Calculated properties

Task: estimate the r2SCAN+rVV10 result for free-standing rs-GaN(110) (bulk space group Fm-3m, thickness of 9 cation layers) (nothing adsorbed on either face) (remark: not checked against measurements).
Answer: ΔE of the parent bulk phase versus wurtzite (P63mc) 867.8 meV per cation